DFT results

[HSE06 ΔSCF on r²SCAN+rVV10 geometries] ZnO(10-10) (wurtzite, clean surface), surface Zn atom (bonded to 3 O, and to F of the adsorbate; 1.0 Å below the adsorbate-free surface's top heavy atom; Zn-O 1.92 to 1.97 Å, Zn-adsorbate F 1.97 Å) beside the adsorbed product of the step WF5* → WF4* + F* (earlier: WF6 dissociates at its bond to F), at a coverage of 0.75/nm² (remark: its lab check passed, but had no case like this; its calibration, in a metal, may not carry over; the product may have lower forms): binding energy Eb of the zinc 2p3/2 level with respect to the vacuum level of the surface without adsorbates (calibrated to one measured line) = 1027.06 eV